Computed values

When Sc2(CN2)3 (P63/mcm) is calculated with r²SCAN, the static dielectric constant ε0 is 10.8. We ran a learned potential, harmonic, on a structure that the potential relaxed and DFT didn't on K2Sn2O3 (R32, rhombohedral) and found that its minimum optical mode frequency at Γ from a machine-learning force field (MLFF, imaginary modes negative) is 36 1/cm, its maximum phonon frequency at Γ from a machine-learned interatomic potential (no NAC) is 728 1/cm, its phonon ω_min over cell-doubling q (ML potential, < 0 if imaginary) is 17 1/cm, its MLIP minimum phonon frequency ω_min (negative if imaginary, otherwise 0) is 0 1/cm, its highest phonon frequency from a machine-learned interatomic potential is 768 1/cm and its mean phonon frequency ⟨ω⟩ (MLIP) is 222 1/cm.